Simulation summary

- bare (100) face of TiN, reaction MoCl5 → MoCl4* + Cl* at a full inhibitor layer of methanesulfonic acid (bound by MeSO3H → CH3SO3* + ½ H2; 5.6 per nm²), less one molecule per cell,, lateral cell area 1.78 nm², under 10 Pa of gas: transition-state theory on r²SCAN+rVV10 (remark: not checked against measurements; each molecule is taken to wait as the bound ion; from a constrained structure, not a true saddle; with estimated vibrations) log10 of the reverse rate constant in s⁻¹ (400 °C) 7.6
- bare (111) face of copper, reaction RuO4 → RuO3* + O* at a full inhibitor layer of butanethiol (bound by BuSH → C4H9S* + ½ H2; 6.1 per nm²), lateral cell area 1.48 nm², under 10 Pa of gas: transition-state theory on rev-vdW-DF2//r²SCAN+rVV10 (remark: not checked against measurements; from a constrained structure, not a true saddle; includes a rearrangement of the surface; the inhibitors move aside, over an unknown barrier; the top may be a constrained point on the way into the layer; the top of the way in, as none of the reaction's own was located; with estimated vibrations) log10 of the reverse rate constant in s⁻¹ (250 °C) -5.6
- OH-terminated amorphous HfO₂ (6.7 OH nm⁻²), reaction C6H15OSi* + H2O → C6H16OSi + OH* at a full inhibitor layer of butyl(dimethylamino)dimethylsilane (bound by SiMe2(nBu)(NMe2) + H* → SiC6H15* + C2H7N; 2.5 per nm²), lateral cell area 1.19 nm², under 10 Pa of gas: transition-state theory on ωB97M-V//r²SCAN+rVV10 (remark: r2SCAN+rVV10 missed its lab check on layers' densities and losses; crowded by its periodic images; one patch of a glass that a learned potential made; other bonds change too) log10 of the reverse rate constant in s⁻¹ (250 °C) 11.1
- bare (110) face of molybdenum, reaction MoF6 → MoF4* + F* + F* at a full inhibitor layer of butanal (bound by butanal → C4H7O* + ½ H2; 5.9 per nm²), lateral cell area 1.54 nm², under 10 Pa of gas: transition-state theory on optB88-vdW//r²SCAN+rVV10 (remark: not checked against measurements; each molecule is taken to wait as the bound ion; from a constrained structure, not a true saddle; the inhibitors move aside, over an unknown barrier; the top may be a constrained point on the way into the layer; with estimated vibrations) log10 of the reverse rate constant in s⁻¹ (400 °C) -9.4, log10 of the reaction probability per collision (400 °C) -7.4